Computed values

When a Si dangling bond (backed by two Si and one Ge, a centre of the Pb family) near the interface of SiO2 on Si0.75Ge0.25(001) with the in-plane lattice parameter of the Si0.75Ge0.25 fixed to that of Si (0.9 Å into the Si0.75Ge0.25 from interface 1, total charge +1, reaction: Si-H → bare Si + H on a nearby anion) is calculated with HISS (remark: one path at one site in one model; the same calculation in HSE06 missed its lab check), the energy of the final state relative to the neutral passivated site alone and a hole at the valence-band edge of Si0.75Ge0.25 is 1.83 eV.